Calculated properties

[r2SCAN] (112)-oriented ThMn2GaSi surface in I4mm: γ_surf = 1.47 J m-2
[r²SCAN+rVV10] Pb2F3 in Pca21: crystallographic density D_x = 8.48 g cm⁻³, E_hull (compound itself excluded from the hull) = 36 meV atom⁻¹, E_coh = 4.07 eV per atom, electronic DOS g(E_F) = 0.05 per eV per atom
[r²SCAN+U+rVV10] CrVF8 in P2: magnetic moment per atom = 0.00 μB per atom
[r²SCAN+rVV10] MnTeCl6 in Pnn2: ΔE_f = -1.08 eV per atom
[r²SCAN+rVV10] CrNbSe4 in P3m1: ΔE_f = -0.82 eV per atom
[r²SCAN+rVV10] TiPt3Sb5 in P1: crystallographic density D_x = 10.34 g cm⁻³, E_hull (compound itself excluded from the hull) = 82 meV atom⁻¹, E_coh = 4.70 eV per atom, electronic DOS g(E_F) = 0.09 per eV per atom
[r²SCAN+U] MnF2 in R-3m: crystallographic density D_x = 3.60 g cm⁻³, E_hull (compound itself excluded from the hull) = 95 meV atom⁻¹; vs expt.: MnF2 (rutile, P42/mnm): density = 3.922 g/cm³ (298 K, X-ray density)
[r²SCAN+U] Fe3Ta2Mo2O12 in P1: G-modulus = 55 GPa, elastic modulus (E) = 147 GPa
[r²SCAN+U] GdTiO3 in Pnma: maximum on-site magnetic moment = 6.83 μB, saturation magnetization = 1.18 T, energetic preference for ferromagnetism over the lowest-lying alternative ordering = -25 meV per magnetic atom; vs expt.: saturation moment per atom = 1.16 μB (at high field, magnetization)
[r2SCAN] BaZnAs2O5 in Cmcm: calculated band gap E_g = 2.25 eV
[HSE06] YZrO2N in Ibca: calculated direct band gap = 3.71 eV, calculated band gap with SOC = 3.38 eV
[a learned potential, harmonic, on a structure that the potential relaxed and DFT didn't] CsZr2F9 in I4/mcm: frequency of the softest zone-centre optic mode with a machine-learning interatomic potential (negative when imaginary) = -70 cm^-1, MLIP highest zone-center phonon frequency without the non-analytical correction = 652 cm^-1, lowest vibrational wavenumber among modes that double the unit cell (machine-learned force field, negative when imaginary) = -70 cm^-1, imaginary soft-mode frequency from an ML potential (most negative value, 0 if none) = -70 cm^-1, highest phonon frequency from a machine-learned interatomic potential = 680 cm^-1
[r²SCAN with spin-orbit coupling] ZnTe in R3m: Rashba contribution to the spin texture at the conduction band edge (r2SCAN) = 0.00 %, r2SCAN VBM valley splitting = 0.000 meV
[r²SCAN+rVV10] SF2 in P42/mnm: crystallographic density D_x = 1.90 g cm⁻³, E_hull (compound itself excluded from the hull) = 925 meV atom⁻¹, E_coh = 2.22 eV per atom
[r2SCAN] CsHgF2 in P4/mmm: mean atomic volume = 27.5 A^3/atom
[r²SCAN+rVV10] Ti2Ni4P3 in Pnma: magnetic moment per atom = 0.00 μB per atom
[r2SCAN] Nb3Ge in P42/n, non-spin-polarized: ΔE_f = -0.38 eV per atom
[r2SCAN] ZnVN2 in Pna21: bulk modulus B_0 = 177 GPa
[r2SCAN] MgTi3O6 in Ia-3: crystallographic density D_x = 4.18 g cm⁻³, E_hull (compound itself excluded from the hull) = 32 meV atom⁻¹, E_coh = 6.45 eV per atom, electronic DOS g(E_F) = 0.58 per eV per atom
[r²SCAN+rVV10] CaBi(PO4)Cl2 in P-1: G-modulus = 25 GPa, elastic modulus (E) = 65 GPa
[r²SCAN+rVV10] ScNbOSe3 in P-1 (remark: the magnetic order is undecided): magnetic moment per atom = 0.15 μB per atom
[r2SCAN] (112)-oriented Fe2AlGe surface in I4/mmm: work function = 4.39 eV
[r²SCAN+rVV10] In2CrTe6 in P2/m: maximum on-site magnetic moment = 3.19 μB, saturation magnetization = 0.00 T, absolute value of the spin polarization at E_F = 0.00 %, energetic preference for ferromagnetism over the lowest-lying alternative ordering = -47 meV per magnetic atom
[r²SCAN+U] Rb3Li4TlCo6W4O22 in P1: mean atomic volume = 16.2 A^3/atom
[r²SCAN+rVV10] YBiIn2O6 in R3: magnetic moment per atom = 0.00 μB per atom
[r²SCAN+U] SrCu3O4 in P4/mmm (remark: not an altermagnet): current spin polarization P (maximized over direction) = 0.00 %, maximum altermagnetic splitting ΔE_max = 0.00 eV, mean altermagnetic band splitting = 0.000 eV
[r²SCAN+rVV10] Sc3Si4Bi3 in P21/m: ΔE_f = -0.46 eV per atom
[HSE06] SbAsS3 in P21/c: calculated direct band gap = 2.80 eV, calculated band gap with SOC = 2.67 eV; vs expt.: SbAsS3 (amorphous): optical gap = 1.87 eV (film, 298 K, indirect allowed Tauc fit, after 532 nm laser illumination, optical transmission)
[r2SCAN] (101)-oriented MnCoB surface in Pnma: work function = 4.21 eV
[r2SCAN] Ti2Mn3Co in P63/mmc: crystallographic density D_x = 6.21 g cm⁻³, E_coh = 4.14 eV per atom, electronic DOS g(E_F) = 0.737 per eV per atom
[r2SCAN] InTi4O4 in C2/m: crystallographic density D_x = 5.92 g cm⁻³, E_coh = 6.06 eV per atom, electronic DOS g(E_F) = 0.188 per eV per atom
[r²SCAN+rVV10] Pd2Ir2S5 in R-3m: mean atomic volume = 16.3 A^3/atom